| Formula | Symmetry | Case | expt. | Functional | Result |
|---|---|---|---|---|---|
| Ga2SbP | P-4m2 | - | - | HSE06 hybrid DFT | volume per atom 24.4 Å3/atom |
| Ir2LaGe2 | P4/nmm | - | - | PBEsol, quasi-harmonic to first order | mean linear CTE (300–1000 K, PBEsol) 8.4 ppm/°C; αL (directional mean, 300 K, PBEsol) 8.1 ppm/°C; PBEsol Grüneisen parameter γ at 300 K 1.81 |
| Mg4BaSi2 | P42/mnm | - | - | r2SCAN+rVV10 | magnetic moment 0.00 Bohr magnetons per atom |
| Pd3Si | I4/mcm | - | Pd3Si (Pnma): formation enthalpy = -253 kJ/mol (298 K) | r2SCAN meta-GGA | formation enthalpy -0.53 eV/atom |
| Ta2Pr3N6 | I4/mmm | - | - | PBEsol, at 300 K with vibrations | finite-temperature volume V at 300 K (DFT-PBEsol, vibrations included) 14.78 Å3/atom |
| sodium bismuth sulfide | C2/c | - | - | r2SCAN meta-GGA | density ρ 5.09 g/cm³; ΔE vs. competing phases 18 meV/atom; crystal binding energy relative to isolated atoms 3.18 eV/atom |
| B2 ZnNd | - | - | - | PET-OMat, Reuss's bound at 300 K (on a structure that the potential relaxed and DFT didn't) | bulk modulus in the Reuss approximation at 300 K computed with a machine-learned force field 49 GPa |
| Tl2GeI4 | P21212 | - | - | r2SCAN meta-GGA | electronic dielectric constant 6.08 |
| MoGa2O6 | P321 | - | - | r2SCAN+U | B0 205 GPa |
| WIr2 | Immm | - | - | r2SCAN meta-GGA | volume per atom 14.7 Å3/atom |
| zinc silicate | I-42d | gap: HSE06, wavelength: 589, thickness: 500 | - | r2SCAN with independent particles and HSE06's gap, at 589 nm | refractive index at 589 nm (for photon energies below the direct gap) 1.75; Δn at 589 nm (for hν < direct Eg) 0.015 |
| Li2NaSb | Pmm2 | - | - | r2SCAN meta-GGA | density ρ 3.21 g/cm³; crystal binding energy relative to isolated atoms 2.34 eV/atom |
| Ti2ZnCaO6 | P42mc | - | - | r2SCAN meta-GGA | formation enthalpy -3.04 eV/atom |
| Cu2ThSi2 | I4/mmm | - | - | r2SCAN meta-GGA | planar-surface αs 46 %; −ε′/ε″ (633 nm) 0.00; reflectance at 633 nm 49 %; difference in %R between polarizations (λ = 633 nm) 13 points; second-largest principal plasma energy ħω_p as a fraction of the largest 1 |
| OsZr5 | C2/m | - | - | linear response in PBEsol | electron-phonon interaction constant λ 0.87 |
| BeIr2LuB | Cmcm | - | - | r2SCAN meta-GGA | magnetic moment 0.00 Bohr magnetons per atom |
| ScH6P3O6 | R-3 | - | - | r2SCAN meta-GGA | density ρ 2.16 g/cm³; ΔE vs. competing phases 35 meV/atom; crystal binding energy relative to isolated atoms 4.40 eV/atom |
| NiCa2As | Cmcm | - | - | r2SCAN meta-GGA | density ρ 4.22 g/cm³; ΔE vs. competing phases 233 meV/atom; crystal binding energy relative to isolated atoms 3.60 eV/atom; Fermi-level density of states 0.29 per eV per atom |
| Ba4OI3Cl3 | P63mc | - | - | r2SCAN, of the electrons alone, at long wavelengths | refractive index anisotropy (Δn) 0.001; refractive index 1.869 |
| Pb3AgCs | I4mm | - | - | r2SCAN meta-GGA | calculated electronic band gap 0.00 eV |
| SrZnO2 | Pnma | - | - | r2SCAN+rVV10 | position of the strongest Raman peak 413 cm-1; Raman scattering efficiency of the strongest peak above 50 cm⁻¹ 28.5 10⁻⁹ per cm and steradian; Raman efficiency summed over all non-longitudinal modes above 50 cm⁻¹ 122.0 10⁻⁹ per cm and steradian; area of the strongest Raman peak normalized to the total area above 50 cm⁻¹ (LO phonons omitted) 23 %; ω_max(Γ) without LO-TO splitting 656 cm-1 |
| D019 SnFe3 | - | - | - | r2SCAN, from the Fermi surface | mean plasma frequency 5.22 eV |
| Ga5SbP4 | Cm | - | - | HSE06 hybrid DFT | calculated smallest direct band-gap energy Eg,dir 1.55 eV; density ρ 4.51 g/cm³; ΔE vs. competing phases 39 meV/atom |
| rubidium hexafluorohafnate | P-3m1 | - | - | HSE06 hybrid DFT | formation enthalpy -3.56 eV/atom |